First-principles data

With PET-OMat-S (machine-learned potential), we obtain for neutral antisite tin on the sulfur sublattice (site 2 of 5) in Zr2Sn2S7Se (#8) (24-atom supercell, elemental reference states) a defect formation energy of 0.4 eV.

Calculations on a freestanding sheet of Hf3S4Se2 (#8) (layer count 1) with MACE-MPA-0+D3(BJ) (machine-learned potential) yield a cleavage energy of 0.4 J/m2.

Calculations on cubic CsHgCl3 (Pm-3m) with PET-OMat-S (machine-learned potential) yield a shear modulus (Hill average) of 10.70 GPa, a Young's modulus (Hill average) of 28.39 GPa, an elastic constant C11 of 44.87 GPa, an elastic constant C12 of 18.33 GPa, an elastic constant C44 of 9.27 GPa and a Poisson's ratio (Hill average) of 0.326.

Calculations on a neutral vacant boron site (next to 3 N) in B3N2P (#156) (simulation box of 24 atoms) with optB86b-vdW yield a density of states within about 0.4 eV of the Fermi level of 0.202 states/eV per atom.